First-principles data

## NbFeRuGa (space group F-43m)
DFT-r2SCAN results
remark: without LO-TO splitting
highest-frequency Γ mode without LO–TO splitting: 256 cm^-1

## GeAs2Te4 (space group R-3m)
r2SCAN+rVV10 results
remark: has imaginary modes; without LO-TO splitting
highest-frequency Γ mode without LO–TO splitting: 197 cm^-1

## YRhGa (space group Pnma)
DFT-r2SCAN results
remark: without LO-TO splitting
highest-frequency Γ mode without LO–TO splitting: 202 cm^-1

## NiFeV4O12 (space group C2)
r2SCAN+U results
remark: without LO-TO splitting
highest-frequency Γ mode without LO–TO splitting: 963 cm^-1

## GeSi2As3 (space group C2/m)
r2SCAN+rVV10 results
remark: without LO-TO splitting
highest-frequency Γ mode without LO–TO splitting: 508 cm^-1

## Se (space group P3_221)
r2SCAN+rVV10 results
remark: has imaginary modes; without LO-TO splitting
highest-frequency Γ mode without LO–TO splitting: 276 cm^-1
experimental value: Se (trigonal, P3121): highest zone-centre phonon = 237 cm⁻¹ (A1 mode, Raman scattering)

## Tl2MnHf2Se6 (space group C2/m)
r2SCAN+rVV10 results
remark: without LO-TO splitting
highest-frequency Γ mode without LO–TO splitting: 205 cm^-1

## YAgO3 (space group Pbcm)
DFT-r2SCAN results
remark: without LO-TO splitting
highest-frequency Γ mode without LO–TO splitting: 682 cm^-1

## CsYZnSe3 (space group Cmcm)
r2SCAN+rVV10 results
remark: without LO-TO splitting
highest-frequency Γ mode without LO–TO splitting: 240 cm^-1

## antifluorite Rb2Te
r2SCAN+rVV10 results
remark: without LO-TO splitting
highest-frequency Γ mode without LO–TO splitting: 88 cm^-1

## ZnGaAlSe4 (space group I-4)
DFT-r2SCAN results
remark: without LO-TO splitting
highest-frequency Γ mode without LO–TO splitting: 379 cm^-1

## AlPS4 (space group P-42c)
r2SCAN+rVV10 results
remark: without LO-TO splitting
highest-frequency Γ mode without LO–TO splitting: 597 cm^-1

## Nb2Ir2InSb (space group I-42d)
DFT-r2SCAN results
remark: without LO-TO splitting
highest-frequency Γ mode without LO–TO splitting: 244 cm^-1

## Pr2NiO4 (space group P42/ncm)
r2SCAN+U results
remark: without LO-TO splitting
highest-frequency Γ mode without LO–TO splitting: 704 cm^-1

## Na4PbGe2S6 (space group C2)
DFT-r2SCAN results
remark: without LO-TO splitting
highest-frequency Γ mode without LO–TO splitting: 397 cm^-1

## BaAg2O2 (space group I4_1/amd)
DFT-r2SCAN results
remark: without LO-TO splitting
highest-frequency Γ mode without LO–TO splitting: 518 cm^-1

## elpasolite K2NaAlH6
DFT-r2SCAN results
remark: without LO-TO splitting
highest-frequency Γ mode without LO–TO splitting: 1586 cm^-1

## ZnAlPS (space group R3m)
DFT-r2SCAN results
remark: without LO-TO splitting
highest-frequency Γ mode without LO–TO splitting: 456 cm^-1

## CaSc3(BO3)4 (space group R32)
DFT-r2SCAN results
remark: without LO-TO splitting
highest-frequency Γ mode without LO–TO splitting: 1250 cm^-1

## VO2(B) (space group C2/m)
r2SCAN+U results
remark: has imaginary modes; without LO-TO splitting
highest-frequency Γ mode without LO–TO splitting: 913 cm^-1
experimental value: VO2 (low-temperature phase, P21/c): highest zone-centre phonon = 710 cm⁻¹ (infrared-active, E perpendicular to a_m, infrared spectroscopy)

## Mn6Si2B (space group P-62m)
DFT-r2SCAN results
remark: without LO-TO splitting
highest-frequency Γ mode without LO–TO splitting: 590 cm^-1

## KNaPrTaO5 (space group P4/nmm)
DFT-r2SCAN results
remark: without LO-TO splitting
highest-frequency Γ mode without LO–TO splitting: 824 cm^-1

## Mo2Sb2O11 (space group R-3m)
r2SCAN+rVV10 results
remark: has imaginary modes; without LO-TO splitting
highest-frequency Γ mode without LO–TO splitting: 1030 cm^-1

## Tm3PbC (space group Pm-3m)
DFT-r2SCAN results
remark: without LO-TO splitting
highest-frequency Γ mode without LO–TO splitting: 425 cm^-1